DFT results

| Crystal | Symmetry | Method | Remark | Result |
|---|---|---|---|---|
| AgLi5O4 | #12 | r2SCAN | - | volume 9.2 Å³/atom |
| α-caesium tin iodide | - | r2SCAN | - | density 4.36 g/cm³; energy above competing phases 14 meV/atom; cohesive energy 2.60 eV/atom |
| Mo18O49 | #10 | r2SCAN+U | the magnetic order is undecided | net magnetic moment 0.06 μB/atom |
| perovskite EuH3Pd | - | PBE | - | largest atomic moment 6.68 μB; magnetisation 1.47 T; size of the spin polarisation at Fermi level 73 %; lead of parallel spins over the best other order 6 meV per magnetic atom |